Compound; Case; Theory; Remark; Result
amorphous-phase Zn2SiO4; reaction Zn-O + H2O → Zn-OH + H-O of one molecule with one Zn-O bond, at one representative 1.9 Å Zn–O bond, attacked Zn coordinated by 4 O, leaving O by 1 Si and 2 Zn at 113° and 119° to that bond; PBE0-D3(BJ) on r2SCAN+rVV10 geometries; a learned potential made the glass; "calculated gap of the cell at Γ (before the molecule comes) 4.85 eV; calculated gap of the cell at Γ (with the molecule beside it, before it reacts) 4.64 eV"
amorphous As2Se3; reaction As-As + H2O → As-OH + H-As of one molecule with one As-As bond, at one 2.57 Å bond picked for a low transition state and for a low product, with the attacked As bonded to 2 Se and 1 As, and the leaving As to 2 Se and 1 As at angles of 97° and 98° to the bond; PBE0-D3(BJ) on r2SCAN+rVV10 geometries; a learned potential made the glass; "calculated gap of the cell at Γ (before the molecule comes) 2.62 eV; calculated gap of the cell at Γ (with the molecule beside it, before it reacts) 2.56 eV; calculated gap of the cell at Γ (in the product) 2.63 eV"
hydrogenated amorphous SiCN with 39 atomic percent hydrogen (simulated as Si36N22C28H54); reaction Si-CH3 + HBr → Si-Br + CH4 of one molecule with one Si-CH3 bond, at one 1.88 Å Si–C linkage selected for a low-energy saddle point, target Si bonded to 1 N and 3 C, leaving C to 3 H and 1 Si, with Si–C–X angles of 106°, 112° and 116°; PBE0-D3(BJ) on r2SCAN+rVV10 geometries; the glass is a bond-switching model; "calculated gap of the cell at Γ (before the molecule comes) 5.46 eV; calculated gap of the cell at Γ (with the molecule beside it, before it reacts) 5.45 eV; calculated gap of the cell at Γ (at the transition state) 5.44 eV; calculated gap of the cell at Γ (in the product) 5.42 eV"
amorphous LaAlO3; reaction La-O + NH3 → La-NH2 + H-O of one molecule with one La-O bond, at one 2.28 Å bond picked for a low transition state, with the attacked La bonded to 6 O, and the leaving O to 3 La at angles of 103° and 114° to the bond; PBE0-D3(BJ) on r2SCAN+rVV10 geometries; a learned potential made the glass; "calculated gap of the cell at Γ (before the molecule comes) 6.04 eV; calculated gap of the cell at Γ (with the molecule beside it, before it reacts) 6.07 eV"
amorphous-phase Al3O3N; reaction Al-O + H2O → Al-OH + H-O of one molecule with one Al-O bond, cleavage of one typical 1.84 Å bond between the attacked Al (bonded to 3 O, 1 N) and O (bonded to 3 Al, at 112° and 141° to the cleaved bond); r2SCAN+rVV10; "a learned potential made the glass; the molecule falls apart with no barrier"; calculated gap of the cell at Γ (in the product) 2.85 eV
phosphosilicate glass with one P to eight Si (modelled as Si32P4O74); reaction Si-O + H2O → Si-OH + H-O of one molecule with one Si-O bond, at one 1.63 Å bond picked for a low transition state, with the attacked Si bonded to 4 O, and the leaving O to 2 Si at an angle of 126° to the bond; r2SCAN+rVV10; the glass is a bond-switching model; "calculated gap of the cell at Γ (before the molecule comes) 5.94 eV; calculated gap of the cell at Γ (with the molecule beside it, before it reacts) 5.57 eV; calculated gap of the cell at Γ (at the transition state) 5.71 eV; calculated gap of the cell at Γ (in the product) 5.94 eV"
amorphous-phase Al2O3; reaction Al-O + NH3 → Al-NH2 + H-O of one molecule with one Al-O bond, scission of a representative 1.77 Å bond, with 4 O around the attacked aluminum and 3 Al around the leaving oxygen, whose other bonds lie 115° and 118° from it; PBE0-D3(BJ) on r2SCAN+rVV10 geometries; "a learned potential made the glass; the attacked bond doesn't fully break; a higher saddle may lie on the way"; calculated gap of the cell at Γ (at the transition state) 5.56 eV
amorphous-phase AlN; reaction Al-N + HF → Al-F + H-N of one molecule with one Al-N bond, reaction at one typical 1.99 Å bond, where the attacked Al has 4 N ligands and the departing N binds 4 Al at 102°, 103° and 126° to that bond; r2SCAN+rVV10; a learned potential made the glass; calculated gap of the cell at Γ (before the molecule comes) 2.92 eV
hydrogenated amorphous SiC with 42 atomic percent hydrogen (simulated as Si40C44H60); reaction Si-C + HF → Si-F + H-C of one molecule with one Si-C bond, one representative site: d(Si–C) = 1.89 Å, attacked Si neighbors 4 C, leaving C neighbors 2 H + 2 Si, ∠Si–C–X = 105°, 107°, 115° from this bond; PBE0-D3(BJ) on r2SCAN+rVV10 geometries; the glass is a bond-switching model; "calculated gap of the cell at Γ (before the molecule comes) 4.32 eV; calculated gap of the cell at Γ (with the molecule beside it, before it reacts) 4.34 eV; calculated gap of the cell at Γ (in the product) 4.24 eV"
amorphous SiOCN network in which 11% of the atoms are hydrogen (simulation cell Si40O40N18C10H14); reaction Si-N + H2 → Si-H + H-N of one molecule with one Si-N bond, single representative site, bond length 1.77 Å, nearest neighbors 1 O, 2 N and 1 C for the attacked Si and 3 Si for the leaving N, Si–N–Si angles of 107° and 122° with the breaking bond; PBE0-D3(BJ) on r2SCAN+rVV10 geometries; "the glass is a bond-switching model; the attacked bond doesn't fully break"; "calculated gap of the cell at Γ (at the transition state) 6.20 eV; calculated gap of the cell at Γ (in the product) 6.01 eV"
amorphous SiBCN network in which 8% of the atoms are hydrogen (simulation cell Si28B24N54C8H10); reaction B-C + H2O → B-OH + H-C of one molecule with one B-C bond, at one 1.42 Å bond picked for a low transition state, with the attacked B bonded to 1 N and 1 C, and the leaving C to 1 B and 2 Si at angles of 117° and 125° to the bond; r2SCAN+rVV10; "the glass is a bond-switching model; this glass's gap and easiest reactions may be those of defects"; calculated gap of the cell at Γ (before the molecule comes) 2.67 eV
amorphous carbon-doped silicon oxide (SiCOH) with a methyl/Si molar ratio of one third (represented by Si30C10O55H30); reaction Si-O + NH3 → Si-NH2 + H-O of one molecule with one Si-O bond, one representative site, d(Si–O) = 1.6 Å, ∠Si–O–Si = 153°, attacked Si bound to 4 O, leaving O to 2 Si; r2SCAN+rVV10; the glass is a bond-switching model; "calculated gap of the cell at Γ (before the molecule comes) 6.27 eV; calculated gap of the cell at Γ (with the molecule beside it, before it reacts) 5.65 eV; calculated gap of the cell at Γ (at the transition state) 5.01 eV; calculated gap of the cell at Γ (in the product) 5.45 eV"
hydrogenated silicon nitride glass (SiN:H, H atomic fraction 20%) represented by Si44N62H26; reaction Si-H + HF → Si-F + H2 of one molecule with one Si-H bond, one representative scissile bond of 1.49 Å, first coordination shells: 1 H and 3 N around the attacked Si, 1 Si around the leaving H; PBE0-D3(BJ) on r2SCAN+rVV10 geometries; the glass is a bond-switching model; "calculated gap of the cell at Γ (before the molecule comes) 5.20 eV; calculated gap of the cell at Γ (with the molecule beside it, before it reacts) 5.15 eV; calculated gap of the cell at Γ (at the transition state) 5.03 eV; calculated gap of the cell at Γ (in the product) 5.19 eV"
amorphous Si2N2O; reaction Si-N + H2 → Si-H + H-N of one molecule with one Si-N bond, at one 1.75 Å bond picked as typical, with the attacked Si bonded to 1 O and 3 N, and the leaving N to 3 Si at angles of 119° and 132° to the bond; PBE0-D3(BJ) on r2SCAN+rVV10 geometries; "a learned potential made the glass; the highest of 2 saddles"; calculated gap of the cell at Γ (at the transition state) 5.41 eV
a-SiO2 with OH:Si = 1:6 (Si36O75H6 cell); reaction Si-O + HF → Si-F + H-O of one molecule with one Si-O bond, for cleavage of one 1.61 Å bond selected for a low transition-state energy, where the attacked Si has 4 O neighbors and the departing O has 2 Si neighbors, with an Si–O–Si angle of 130°; PBE0-D3(BJ) on r2SCAN+rVV10 geometries; "the glass is a bond-switching model; the attacked bond doesn't fully break"; "calculated gap of the cell at Γ (at the transition state) 8.24 eV; calculated gap of the cell at Γ (in the product) 8.07 eV"
amorphous organosilicate dielectric (SiCOH) averaging 0.67 methyl groups per silicon atom (simulated as Si27C18O45H54); reaction Si-O + HCl → Si-Cl + H-O of one molecule with one Si-O bond, attack at the Si of one SiO3C1 unit, 1.62 Å bond taken as typical, leaving O shared by 2 Si with a bridging angle of 150°; PBE0-D3(BJ) on r2SCAN+rVV10 geometries; the glass is a bond-switching model; "calculated gap of the cell at Γ (before the molecule comes) 7.91 eV; calculated gap of the cell at Γ (with the molecule beside it, before it reacts) 7.94 eV; calculated gap of the cell at Γ (at the transition state) 7.46 eV; calculated gap of the cell at Γ (in the product) 7.86 eV"
amorphous HfO2; reaction Hf-O + HF → Hf-F + H-O of one molecule with one Hf-O bond, at one 2.01 Å bond picked as typical, with the attacked Hf bonded to 5 O, and the leaving O to 3 Hf at angles of 104° and 137° to the bond; PBE0-D3(BJ) on r2SCAN+rVV10 geometries; "a learned potential made the glass; the molecule splits at another bond first; the attacked bond doesn't fully break"; calculated gap of the cell at Γ (in the product) 6.29 eV
amorphous TiO2; reaction Ti-O + H2 → Ti-H + H-O of one molecule with one Ti-O bond, at one 1.92 Å bond picked as typical, with the attacked Ti bonded to 6 O, and the leaving O to 3 Ti at angles of 102° and 160° to the bond; PBE0-D3(BJ) on r2SCAN+rVV10 geometries; a learned potential made the glass; "calculated gap of the cell at Γ (before the molecule comes) 4.96 eV; calculated gap of the cell at Γ (with the molecule beside it, before it reacts) 4.92 eV"
amorphous-phase Si4O5N2; reaction Si-O + NH3 → Si-NH2 + H-O of one molecule with one Si-O bond, attack at the Si of one SiO3N1 unit, 1.62 Å bond taken as typical, leaving O shared by 2 Si with a bridging angle of 124°; r2SCAN+rVV10; "a learned potential made the glass; the attacked bond doesn't fully break"; "calculated gap of the cell at Γ (at the transition state) 4.08 eV; calculated gap of the cell at Γ (in the product) 4.86 eV"
amorphous-phase La2Si2O7; reaction La-O + HF → La-F + H-O of one molecule with one La-O bond, at one representative 2.45 Å La–O bond, attacked La coordinated by 7 O, leaving O by 1 Si and 2 La at 97° and 145° to that bond; PBE0-D3(BJ) on r2SCAN+rVV10 geometries; "a learned potential made the glass; the molecule falls apart with no barrier"; calculated gap of the cell at Γ (in the product) 6.63 eV
amorphous-phase Zr2Al2O7; reaction Al-O + H2O → Al-OH + H-O of one molecule with one Al-O bond, one scissile bond (1.75 Å, chosen for a low TS), attacked Al center bound to 4 O, leaving-group O to 2 Al and 1 Zr at 108° and 112° to the scissile bond; PBE0-D3(BJ) on r2SCAN+rVV10 geometries; a learned potential made the glass; calculated gap of the cell at Γ (before the molecule comes) 6.10 eV
amorphous HfSiO4; reaction Si-O + H2O → Si-OH + H-O of one molecule with one Si-O bond, at one 1.68 Å bond picked for a low product, with the attacked Si bonded to 4 O, and the leaving O to 2 Si at an angle of 130° to the bond; PBE0-D3(BJ) on r2SCAN+rVV10 geometries; a learned potential made the glass; "calculated gap of the cell at Γ (before the molecule comes) 6.72 eV; calculated gap of the cell at Γ (with the molecule beside it, before it reacts) 6.79 eV; calculated gap of the cell at Γ (at the transition state) 6.36 eV; calculated gap of the cell at Γ (in the product) 6.86 eV"
a-SiOₓ (x = 1.75, Si40O70 model); reaction Si-Si + H2O → Si-OH + H-Si of one molecule with one Si-Si bond, at one 2.29 Å bond picked for a low transition state and as typical, with the attacked Si bonded to 3 O and 1 Si, and the leaving Si to 3 O and 1 Si at angles of 100°, 109° and 120° to the bond; PBE0-D3(BJ) on r2SCAN+rVV10 geometries; the glass is a bond-switching model; "calculated gap of the cell at Γ (before the molecule comes) 6.75 eV; calculated gap of the cell at Γ (with the molecule beside it, before it reacts) 6.71 eV; calculated gap of the cell at Γ (at the transition state) 6.68 eV; calculated gap of the cell at Γ (in the product) 6.72 eV"
Si42C10O64 model of amorphous silicon oxycarbide containing 9 at.% carbon and no hydrogen; reaction Si-O + NH3 → Si-NH2 + H-O of one molecule with one Si-O bond, attack at the Si of one SiO3C1 unit, 1.66 Å bond taken as typical, leaving O shared by 2 Si with a bridging angle of 129°; PBE0-D3(BJ) on r2SCAN+rVV10 geometries; the glass is a bond-switching model; "calculated gap of the cell at Γ (before the molecule comes) 7.16 eV; calculated gap of the cell at Γ (with the molecule beside it, before it reacts) 7.10 eV; calculated gap of the cell at Γ (at the transition state) 7.17 eV; calculated gap of the cell at Γ (in the product) 6.98 eV"